## hydroxylated monoclinic ZrO2(-111), with 4.5 bridging OH per nm², carrying the product of O-H* + Ru(EtCp)2 → O-Ru(EtCp)* + EtCpH, reaction Ru(EtCp)* + H2 → RuH* + EtCpH, 1.33 nm² cell
r2SCAN+rVV10 results
remark: not checked against measurements; a lower path may exist; the precursor's own reaction is doubtful
activation energy from the adsorbed state: 1.24 eV
transition-state level, with the zero of energy at the separated reactants: 1.04 eV

## a-InGaZnO4, O atom (bonded to 2 Ga and 1 Zn at 1.81 to 1.96 Å), defect-free, melt-quenched sample 3
r2SCAN with semicore states results
remark: such values missed their lab check; a learned potential made the glass
C_Q (e²qQ/h) of ¹⁷O: 5.87 MHz

## an isolated pair of neutral Kr and Te atoms, lowest electronic state found
scalar-relativistic r2SCAN results
HOMO level at 0.7 Å separation: -3.82 eV
HOMO level at 0.8 Å separation: -3.79 eV
HOMO level at 0.9 Å separation: -3.91 eV
HOMO level at 1 Å separation: -4.06 eV
HOMO level at 1.1 Å separation: -4.16 eV
HOMO level at 1.2 Å separation: -4.22 eV

## gas-phase dissociation C2F5CH=CH2 → C2F5 + C2H3, parent molecule: 3,3,4,4,4-pentafluoro-1-butene
r2SCAN-D4//ωB97X-D3(BJ) results
remark: not checked against measurements
BDE(0 K): 4.16 eV

## Ga vacancy with added 3 H near the interface of amorphous SiO2 on amorphous InGaZnO4 (model 2), distance from interface 1 into the amorphous InGaZnO4: 2.4 Å
HSE06 results
remark: one site in one model; includes a wider rearrangement of the stack; an unsure charge correction; not checked against measurements
binding energy (positive if bound) relative to 3 separate atoms of interstitial H 5.0 Å into the amorphous InGaZnO4, Fermi level at the VBM of amorphous InGaZnO4: -0.23 eV

## RuCpEt(CO)2 adsorbed on hydroxylated anatase TiO2(001), with 4.7 terminal OH per nm², coverage 0.78 per nm², intact
RPBE-D3//r2SCAN+rVV10 results
remark: not checked against measurements; the real surface's reconstruction is left out
adsorbate binding energy Eb (more negative = stronger binding): -0.87 eV

## amorphous oxide with a metal composition of In:Ga:Zn = 2:1:2, O atom (bonded to 1 In, 1 Ga and 1 Zn; 3.24 Å from the defect) at an O vacancy holding one H (charge -1; as H on metal; the missing O was bonded to 2 In, 1 Ga and 1 Zn; nearest metals Zn at 1.9 Å, In at 2.0 Å, In at 2.5 Å, Ga at 2.6 Å and Zn at 3.2 Å)
r²SCAN results
remark: such values missed their lab check; a learned potential made the glass; metals trap two of the electrons, and in HSE06 such forms are almost never as stable as charge +1
C_Q (e²qQ/h) of ¹⁷O: 3.27 MHz
asymmetry ηQ of the quadrupole coupling tensor: 0.69

## Al3Nb (I4/mmm), off-center H on Al's site, Al site, Wyckoff position 4d, Al3Ti-type (D0_22)
LAK + defect scattering theory results
remark: not checked against measurements; only the initial slope, as a whole at.% may add far less; may not be converged with the cell's size
Tr(Δρ0)/(3c) (c → 0): 104 μΩ cm per at.%

## Si(111)–SiO2 interface model 2, O atom (bonded to 1 H at 0.96 Å and 1 Si at 1.65 Å with an angle of 116°; 0.7 Å into the amorphous SiO2 from the interface) in a stack
HSE06 results
remark: one small model of the interface
ground-state intrinsic atomic orbital (IAO) charge on the oxygen atom: -0.83 e

## gaseous gallium monochloride (GaCl), Ga atom (bonded to Cl), isolated-molecule calculation
r2SCAN on r2SCAN+rVV10 geometries results
Q_Bader of Ga (ground state): 0.63 e
net Bader charge of the core-ionized gallium atom, core-hole charge included: 1.33 e

## cation–anion co-doped tetragonal ZrO2 (P42/nmc) with Y on 6.25% of cation sites and F on 3.12% of anion sites, cell and ions relaxed to zero stress, single Zr30Y2O62F2 SQS cell
r2SCAN+rVV10 results
remark: not checked against measurements
bulk modulus (Voigt–Reuss–Hill average): 182 GPa
GH: 71 GPa

## MFM capacitor of tetragonal (P4mm) PbTiO3 (001) with its Ir-terminated IrAl(001) top and bottom electrodes shorted, 16 cation planes thick, ending in TiO2 below and PbO above, CsCl-type IrAl strained to fit the film, abrupt single-domain model, at the top electrode
r2SCAN+rVV10 results
remark: this method missed its lab check; the electrode is strained by up to 8.3%; carriers spilled into the film in r2SCAN+rVV10, so barriers and fields reflect a pinned band edge, not the interface; includes any change in the interface's bonding
ΔΦB for electrons (P away from electrode − P toward electrode): -0.12 eV
thick-film-scaled change in the interfacial barrier EC − EF on ferroelectric switching (P away from minus toward the electrode): -0.13 eV
effective screening length of the electrodes: -0.006 angstrom

## amorphous oxide with a metal composition of In:Ga:Zn = 3:2:1, O atom (bonded to 2 In and 1 Ga; 2.04 Å from the defect) at interstitial H (charge -1; as a hydroxyl; nearest metals Ga at 2.4 Å, In at 2.8 Å, In at 2.9 Å, In at 3.1 Å and Ga at 3.1 Å)
HSE06 on r2SCAN geometries results
remark: such values missed their lab check; a learned potential made the glass; metals trap two of the electrons, and in HSE06 such forms are almost never as stable as charge +1; includes a lasting rearrangement of the glass
C_Q (e²qQ/h) of ¹⁷O: 5.22 MHz

## gas-phase reaction W(OEt)5 → WH(OEt)4 + MeCHO
PBE0-D3(BJ) results
remark: not checked against measurements; the saddle lies below the separated products
ΔH‡ (298 K), one step: 166.4 kJ/mol
ΔS^‡ for one step at 298 K, 1 bar: -8 J/(mol K)

## the gas-phase ion-pair formation e⁻ + SiF3Br → SiF2Br⁺ + F⁻ + e⁻
B2GP-PLYP-D3(BJ)//ωB97X-D3(BJ) results
remark: not checked against measurements
thermochemical threshold at 0 K: 11.77 eV

## polar Pca2₁ phase of Hf0.5Zr0.5O2 with 3.12 cat.% Be and compensating vacancies on 1.56% of O sites, mechanically free, single Zr16Hf15BeO63 SQS, monodomain, long axis as 1, polarization as 3, sign of P taken from the fluorite reference
LDA results
remark: not checked against measurements
elastic stiffness C11: 385 GPa
elastic stiffness C22: 385 GPa
elastic stiffness C33: 371 GPa
elastic stiffness C23: 127 GPa
elastic stiffness C13: 122 GPa
elastic stiffness C12: 155 GPa

## elementary step CH3C(CH2)CH2* + * → CH3C(CH)CH2* + H* on Al3Ta(110) with Al termination
rev-vdW-DF2 results
remark: not checked against measurements
reaction energy at infinite separation of the adsorbed species: 1.20 eV

## monoclinic (P21/c) HfO2 where Al and Si occupy 6.25% and 3.12% of the cation sites and compensating vacancies occupy 1.56% of the O sites, cell and ions relaxed to zero stress, single Hf29Al2SiO63 SQS cell
PBEsol results
remark: not checked against measurements
mean optical dielectric constant: 4.78

## a free-standing (-111) film of 6 cation layers cut from monoclinic (P21/c) HfO2, bare, doped with 1 Be for Hf and 1 O vacancy per 44 Å² cell, dopants in the second cation layer
PBEsol on r2SCAN+rVV10 geometries results
remark: not checked against measurements
solution energy (taking up wurtzite BeO and giving off monoclinic HfO2): 2.705 eV per Be
doping-induced change in the vacuum level difference (dopant-side surface minus opposite surface): -0.02 eV

## amorphous In2O3, In atom (bonded to 4 O; to 5 O without the defect; 2.58 Å from the defect) at an O vacancy (charge 0; the missing O was bonded to 4 In; nearest metals In at 1.8 Å, In at 2.0 Å, In at 2.6 Å, In at 3.0 Å and In at 3.7 Å)
r²SCAN results
remark: not checked against measurements; a learned potential made the glass; it may ionize in a larger cell; with the core hole its sign may differ
initial-state In 1s core-level binding energy shift relative to the In average in the defect-free film: 0.63 eV
initial-state contribution to the In 1s binding energy shift, referenced to the same atom with no defect present: 0.24 eV

## Ta/Ni(111) (single adatom)
transition-state theory on RPBE results
remark: the same calculation in r2SCAN+rVV10 missed its lab check on barriers; only a scale, as the barrier is under 3 kT
hop frequency per pathway in the easiest direction at 250 °C: 2.3e+11 s⁻¹
hop frequency per pathway in the easiest direction at 400 °C: 3.9e+11 s⁻¹

## gas-phase reaction [HfI4]2 → 2 HfI4
r2SCAN-D4//PBE0-D3(BJ) results
remark: not checked against measurements
ΔH_diss at 298 K: 2.6 kJ/mol

## dimerized Si(100) (2×1) with a monolayer of Cl, one on each dimer atom, C atom (in C2HF3O2; bonded to 2 O and C, and to Si of the surface) of reacted CF3COOH (inserted into a surface Si-Si bond), surface coverage 0.85 nm⁻²
PBEsol ΔSCF on r2SCAN+rVV10 geometries results
remark: not checked against measurements; other products may be lower
C 1s core-level shift (CLS) from the line of C with bonds to 2 O and to C in gas-phase CF3COOH: -3.23 eV

## methylated amorphous SiO2 with 2.8 Si-CH3/nm² and 1.4 OH/nm² (model of SiOCH), reaction O-H* + Hf(MeCp)2Me2 → O-Hf(MeCp)2Me* + CH4 (Hf(MeCp)2Me2 = dimethylbis(methylcyclopentadienyl)hafnium), 1.45 nm² surface unit cell, gas-phase pressure of 10 Pa
transition-state theory on rev-vdW-DF2//r2SCAN+rVV10 results
remark: this method missed its lab check on sticking probabilities; one patch of a glass that a learned potential made; the slab may have a lower form
Arrhenius activation energy of the surface reaction starting from the adsorbed state at 250 °C: 0.38 eV
log10[k(250 °C)/s⁻¹] for the adsorbed precursor state reacting: 7.6
log10(k_rev/s⁻¹) at 250 °C: -12.1
log10 of the reaction probability at 250 °C: -4.1

## a-Al2O3 between two Mo(110) contacts (6.2 extra O/nm²), O atom (bonded to 1 Al at 1.87 Å and 3 Mo at 2.06 to 2.29 Å; 2.9 Å from the defect's centre; 1.4 Å outside the electrode's outer plane) at interstitial H (1.1 Å outside the electrode's outer plane) in a stack
r2SCAN ΔSCF results
remark: atoms' shifts narrowly missed their lab check; one small model of the interface; the stack has a lower, rebuilt form; the oxide's binding energies are probably too high
XPS binding energy of O 1s with respect to the Fermi level, calibrated to a single experimental line: 530.78 eV

## initially bare Cu(111), then modified (added F: 9.1 per nm²), recoil ejection of CuF from the surface, kick along the outward normal to the group CuF as a whole with ligands that it shared with its neighbours, which has 9 Cu-Cu, 1 Cu-F and 2 F-Cu bonds to the surface and whose Cu lies 1.33 Å below the highest atom, 0.66 nm² cell at 0 K, one trajectory after a recoil of 6.213 eV
r2SCAN molecular dynamics results
remark: may be off, as the trajectory didn't conserve energy well
E_kin,⊥(CuF) at t = 138.24 fs: 1.17 eV
E_kin,⊥(CuF) at t = 172.67 fs: 0.77 eV

## Ru(0001) with one hcp-bound O atom per four top-layer Ru atoms (2×2 periodicity), surface O atom (bonded to 3 Ru, and to Ti of the adsorbate; 0.4 Å above the adsorbate-free surface's top heavy atom; one of 2 alike) beside reacted TiCl4 (split into Cl3Ti (on O and Ru) and Cl (on Ru)), surface coverage 0.99 nm⁻²
RPBE ΔSCF on r2SCAN+rVV10 geometries results
remark: its lab check passed, but had no case like this; other products may be lower
Fermi-referenced O 1s XPS binding energy calibrated to a single measured peak: 530.25 eV

## hydroxylated m-HfO2(-111) slab with 2.3 singly coordinated and 2.3 bridge-bonded OH groups per nm² of surface, surface Hf atom (bonded to 6 O, and to O of the adsorbate; 1.8 Å below the adsorbate-free surface's top heavy atom) beside intact adsorbed HCOOH, surface coverage 0.76 nm⁻²
PBEsol ΔSCF on r2SCAN+rVV10 geometries results
remark: its lab check passed, but had no case like this; at best metastable, as a reacted form is lower; less sure for a transition metal in a compound
Hf 4f7/2 binding energy shift relative to the substrate peak: 0.22 eV

## gas-phase dissociative ionization e⁻ + NEtMe → NEt + CH3⁺ + 2 e⁻, parent molecule: ethylmethylaminyl radical
B2GP-PLYP-D3(BJ)//ωB97X-D3(BJ) results
remark: not checked against measurements
thermochemical threshold at 0 K: 12.82 eV

## HF2⁻-mediated Si–Ge bond scission in the SiGe model cluster Si(GeH3)2(OH)-GeH3 in water, 3 additional explicit water molecules, 1 M etchant, associative mechanism
ωB97M-V/SMD//B3LYP-D4 results
remark: this method missed its lab check; a structure keeps a stray imaginary mode
electronic energy change from the isolated reactants to the second intermediate (bond cleaved, center bearing a new group): -19.6 kJ/mol

## the reaction cyclo[CH(O)CHCHCHCH]* → CHCHCHCHCHO* on Ir(111)
RPBE//rev-vdW-DF2 results
activation energy from the adsorbed reactant: 0.78 eV

## amorphous Ta2O5, one Ar atom, at one cell's lowest site, centred 2.82 Å from the nearest atom of the undisturbed glass, closest contact Ar to O 2.92 Å
rev-vdW-DF2 on r2SCAN+rVV10 geometries results
remark: not checked against measurements; a learned potential made the glass
insertion energy (from the gas phase, negative when bound): 0.12 eV